Computed values

When KSr2UO5 [Immm] is calculated with r²SCAN+U, the U spin moment magnitude (with SOC) is 0.84 μ_B.
When Bi2NiTiO6 [P21/c] is calculated with r²SCAN+U, the Ni spin moment magnitude (with SOC) is 1.70 μ_B.
When Ag2FeTeO6 [R-3] is calculated with r²SCAN+U, the Ag spin moment magnitude (with SOC) is 0.22 μ_B, the Fe spin moment magnitude (with SOC) is 4.03 μ_B, the O spin moment magnitude (with SOC) is 0.19 μ_B and the net spin moment μS from a spin-orbit calculation is 5.98 μB per formula unit.
When fluorite NpO2 is calculated with r²SCAN+U, the Np spin moment magnitude (with SOC) is 2.57 μ_B and the net spin moment μS from a spin-orbit calculation is 2.87 μB per formula unit.
When NaBa2OsO6 [Fm-3m] is calculated with DFT (r2SCAN), the Os spin moment magnitude (with SOC) is 0.41 μ_B and the net spin moment μS from a spin-orbit calculation is 0.93 μB per formula unit.
We ran DFT (r2SCAN) on V2AuAl [P4/mmm] and found that its V spin moment magnitude (with SOC) is 1.65 μ_B.
We ran DFT (r2SCAN) on UMn2Si2 [I4/mmm] and found that its U spin moment magnitude (with SOC) is 2.07 μ_B and its Mn spin moment magnitude (with SOC) is 3.18 μ_B.
When TiMn2Pt3 [Cmmm] is calculated with DFT (r2SCAN), the Ti spin moment magnitude (with SOC) is 0.72 μ_B and the net spin moment μS from a spin-orbit calculation is 1.25 μB per formula unit.
When K4IO6 [R-3c] is calculated with DFT (r2SCAN), the O spin moment magnitude (with SOC) is 0.15 μ_B and the net spin moment μS from a spin-orbit calculation is 1.00 μB per formula unit.
We ran r²SCAN+rVV10 on KAgPu2Cl8 [P2/m] and found that its Pu spin moment magnitude (with SOC) is 4.52 μ_B.
When LiCmOSe [P4/nmm] is calculated with DFT (r2SCAN), the abs(ms) on Cm (SOC) is 6.17 μ_B.
When MnTa2O6 [P42/mnm] is calculated with r²SCAN+U, the Mn spin moment magnitude (with SOC) is 4.20 μ_B.
We ran r²SCAN+rVV10 on Rb2PaI5F [I4mm] and found that its Pa spin moment magnitude (with SOC) is 0.71 μ_B.
We ran DFT (r2SCAN) on Co5Ir [Pmmn] and found that its Co spin moment magnitude (with SOC) is 2.03 μ_B, its Ir spin moment magnitude (with SOC) is 0.83 μ_B and its net spin moment μS from a spin-orbit calculation is 10.44 μB per formula unit.
We ran r²SCAN+U on Zn2CoPoO6 [C2/c] and found that its Co spin moment magnitude (with SOC) is 2.61 μ_B and its net spin moment μS from a spin-orbit calculation is 3.00 μB per formula unit.
When CrVTe4 [C2/m] is calculated with r²SCAN+rVV10, the Cr spin moment magnitude (with SOC) is 2.98 μ_B, the V spin moment magnitude (with SOC) is 1.63 μ_B, the Te spin moment magnitude (with SOC) is 0.17 μ_B and the net spin moment μS from a spin-orbit calculation is 3.92 μB per formula unit.
When CmV(PO4)2 [C2] is calculated with r²SCAN+U, the abs(ms) on Cm (SOC) is 6.32 μ_B and the V spin moment magnitude (with SOC) is 1.51 μ_B.
When Fe2Pt3Au [P4/mmm] is calculated with DFT (r2SCAN), the Fe spin moment magnitude (with SOC) is 3.31 μ_B and the net spin moment μS from a spin-orbit calculation is 7.33 μB per formula unit.
When RbMnOsO6 [P312] is calculated with DFT (r2SCAN), the Mn spin moment magnitude (with SOC) is 2.42 μ_B and the Os spin moment magnitude (with SOC) is 0.40 μ_B.
When MgRhPt6 [P4/mmm] is calculated with DFT (r2SCAN), the Rh spin moment magnitude (with SOC) is 0.85 μ_B, the Pt spin moment magnitude (with SOC) is 0.21 μ_B and the net spin moment μS from a spin-orbit calculation is 2.04 μB per formula unit.
When RbBeCrTe3 [Cmcm] is calculated with r²SCAN+rVV10, the Cr spin moment magnitude (with SOC) is 3.28 μ_B and the net spin moment μS from a spin-orbit calculation is 3.07 μB per formula unit.
When HfMnP [Pnma] is calculated with DFT (r2SCAN), the Hf spin moment magnitude (with SOC) is 0.15 μ_B, the Mn spin moment magnitude (with SOC) is 2.35 μ_B and the net spin moment μS from a spin-orbit calculation is 2.07 μB per formula unit.
When Y2BiIrO8 [Cmmm] is calculated with DFT (r2SCAN), the Ir spin moment magnitude (with SOC) is 0.76 μ_B.
When CeUPo4 [Imm2] is calculated with r²SCAN+rVV10, the Ce spin moment magnitude (with SOC) is 1.04 μ_B and the U spin moment magnitude (with SOC) is 2.42 μ_B.
We ran DFT (r2SCAN) on MgMn4Sn6 [I-42m] and found that its Mn spin moment magnitude (with SOC) is 3.17 μ_B.
When MoCrIr6 [P-6m2] is calculated with DFT (r2SCAN), the Cr spin moment magnitude (with SOC) is 2.28 μ_B, the Ir spin moment magnitude (with SOC) is 0.15 μ_B and the net spin moment μS from a spin-orbit calculation is 1.44 μB per formula unit.
We ran r²SCAN+U on FeRh2IrO8 [Cmmm] and found that its Fe spin moment magnitude (with SOC) is 3.90 μ_B and its Rh spin moment magnitude (with SOC) is 0.29 μ_B.
When RbNp(AsO4)2 [R-3] is calculated with DFT (r2SCAN), the Np spin moment magnitude (with SOC) is 1.60 μ_B and the net spin moment μS from a spin-orbit calculation is 1.76 μB per formula unit.
When LuCr4Cm3O12 [Pm] is calculated with r²SCAN+U, the Cr spin moment magnitude (with SOC) is 2.39 μ_B and the abs(ms) on Cm (SOC) is 6.16 μ_B.
We ran DFT (r2SCAN) on Ce5ThS6 [C2/m] and found that its Ce spin moment magnitude (with SOC) is 0.97 μ_B.
We ran DFT (r2SCAN) on Sc3Co8Sn [P3m1] and found that its Sc spin moment magnitude (with SOC) is 0.37 μ_B and its net spin moment μS from a spin-orbit calculation is 11.26 μB per formula unit.
We ran DFT (r2SCAN) on TlNpSbO6 [Imma] and found that its Np spin moment magnitude (with SOC) is 0.94 μ_B.